| formula | system | method | remark | cleavage work within the molybdenum, leaving the interfacial molybdenum layer attached [J m-2] |
|---|---|---|---|---|
| the coincidence interface of Mo(110) with Si-terminated 3C-SiC(111) | matched at 6:5 surface cells, rotated by 19.5°, SiC strained by 2.3% and 0.2% | GGA-PBEsol | not checked against measurements; an idealized interface; its electronic or magnetic state is unsure | 6.18 |